{"formula": "SrCaNCl", "sg": "R3m, rhombohedral", "xc": "r2SCAN+D4", "remark": "doubtful", "hole effective mass (harmonic mean over directions) [m_0]": 2.794}